Calculations on a calcium diazenide(1 0 0) slab (space group I4/mmm, #139) (8.9 Å film) with PET-OMat-S (machine-learned potential) yield a surface energy γ of 0.55 J/m^2.
Calculations on the (010) surface of Li3Zn2SbO6 (space group C2/m) (4.6 Å film) with PBE0@PBE yield a valence band maximum below the vacuum level of 7.25 eV.
Calculations on 2H-niobium disulfide with r2SCAN+D3(BJ) yield a density of states within about 0.2 eV of the Fermi energy of 0.891 states/eV per atom.
With PET-OMAD-S (machine-learned potential), we obtain for Al2 C4 Ta3 Ti3 (space group P3m1, #156) a bulk modulus of 174 GPa.